Computed values

| crystal | symmetry | case | method | remark | result |
|---|---|---|---|---|---|
| Sc₆SbAs₃S₂ | P-1 | neutral Nᵢ defect, 36 atoms/cell | HISS | - | density of states within about 0.4 eV of the Fermi level 0.233 states/eV per atom |
| Pd₃InSn₂ | C2/m | - | HSE | - | density of states within about 0.4 eV of the Fermi level 0.383 states/eV per atom |
| SrGa6 | P4/mmm | neutral Sr interstitial, 28-atom cell | WC | - | density of states within about 0.4 eV of the Fermi level 0.286 states/eV per atom |
| IrNi7GeSi7 | Pm | - | GGA-PBEsol | - | density of states within about 0.4 eV of the Fermi level 0.275 states/eV per atom |
| Pt₂AgSe₄ | I4₁/amd | P_Se defect, sublattice concentration 1/16 | HSE | - | density of states within about 0.4 eV of the Fermi level 0.376 states/eV per atom |
| β-Cr2N | P-31m | - | SCAN | - | density of states within about 0.4 eV of the Fermi level 1.027 states/eV per atom |
| Mg₉In₄ | I4/m | neutral Vac_In defect, 39 atoms/cell | r2SCAN+SOC | - | density of states within about 0.4 eV of the Fermi level 0.376 states/eV per atom |
| α-Sr₂VO₄ | - | Cd_Sr defect, sublattice concentration 1/10 | r2SCAN-L | - | density of states within about 0.4 eV of the Fermi level 0.274 states/eV per atom; spin polarisation near the Fermi level 86.31 %; net spin moment of the cell 4.716 μB; largest spin moment on one atom 0.938 μB |
| MgCu2-type ScNi₂ | - | Y_Sc defect, sublattice concentration 1/8 | r²SCAN | doubtful: the average over energy may be far from the value at the Fermi level itself, and can even change the other way | density of states within about 0.4 eV of the Fermi level 0.755 states/eV per atom |
| ZrCuGe | I4/mmm | Si_Ge defect, sublattice concentration 1/10 | r²SCAN | - | density of states within about 0.4 eV of the Fermi level 0.317 states/eV per atom |
| Ta₄AlB₁₀ | P6/mmm | - | HSE12s | - | density of states within about 0.4 eV of the Fermi level 0.213 states/eV per atom |
| In2AlN2As | P3m1 | neutral H interstitial, 24-atom cell | LDA | - | density of states within about 0.4 eV of the Fermi level 0.110 states/eV per atom |
| Mo₂NiAl₉ | P1 | neutral Vac_Al defect (site 1 of 5), 36 atoms/cell | GGA-PBEsol | - | density of states within about 0.4 eV of the Fermi level 0.500 states/eV per atom |
| La₅GeSe₄ | I4/m | - | rev-vdW-DF2 | - | density of states within about 0.4 eV of the Fermi level 0.446 states/eV per atom |
| PuRh₃ | Pm-3m | Sn_Rh defect, sublattice concentration 1/24 | r2SCAN-L | - | density of states within about 0.4 eV of the Fermi level 1.181 states/eV per atom; spin polarisation near the Fermi level 36.80 %; net spin moment of the cell 29.26 μB; largest spin moment on one atom 3.983 μB |
| YScMn₂CSi₂ | Cm | substitutional vanadium on the Mn site (site 1 of 2), sublattice concentration 1/8 | GGA-PBEsol | - | density of states within about 0.4 eV of the Fermi level 0.633 states/eV per atom; spin polarisation near the Fermi level 4.81 %; net spin moment of the cell 4.384 μB; largest spin moment on one atom 0.739 μB |
| Y8As4P3S | R-3m | - | GGA-PBEsol | - | density of states within about 0.4 eV of the Fermi level 0.174 states/eV per atom |
| AuSnBi | F-43m | - | r2SCAN+SOC | - | density of states within about 0.4 eV of the Fermi level 0.392 states/eV per atom |
| Co2NbGe2 | I4/mmm | - | r²SCAN | - | density of states within about 0.4 eV of the Fermi level 0.632 states/eV per atom; shear modulus (Hill average) 80.82 GPa; Young's modulus (Hill average) 212.9 GPa; Poisson's ratio (Hill average) 0.317; longitudinal speed of sound in a polycrystal 5.913 km/s; transverse speed of sound in a polycrystal 3.059 km/s |
| Fe₅Al₃ | Im-3m | - | rMS-RPBEl | - | density of states within about 0.4 eV of the Fermi level 0.909 states/eV per atom; spin polarisation near the Fermi level -28.89 %; largest spin moment on one atom 2.215 μB |
| Y₂Ni₂Sn | P2/m | - | GGA-PBEsol | - | density of states within about 0.4 eV of the Fermi level 0.682 states/eV per atom |
| fluorite-type PtIn₂ | - | - | GGA-PBEsol | - | density of states within about 0.4 eV of the Fermi level 0.380 states/eV per atom |
| Y₂ScZr₃N₆ | C2/m | - | GGA-PBEsol | - | density of states within about 0.4 eV of the Fermi level 0.225 states/eV per atom |
| Co5Pd2Ni | R3m | Al substituting for Co (site 2 of 5), 5% Al | GGA-PBEsol | - | density of states within about 0.4 eV of the Fermi level 1.121 states/eV per atom; spin polarisation near the Fermi level -63.70 %; largest spin moment on one atom 1.818 μB |